With RPBE//rev-vdW-DF2, we obtain for the reaction RhCl(CO)2* + Al* → Rh(CO)2* + AlCl* on Al/Rh-terminated RhAl(110) precovered with 15.8 Al per nm² (slab area 1.01 × 10⁻¹⁴ cm² per cell) (remark: the surface itself rearranges; a bond is so stretched that an adsorbate may be little more than its pieces; an adsorbed state may be short-lived; it may split as it lands; no saddle, as the path falls straight to the products; the top lies below the separated reactants or products) a barrier along the proposed path, relative to the separately adsorbed reactants of -0.15 eV.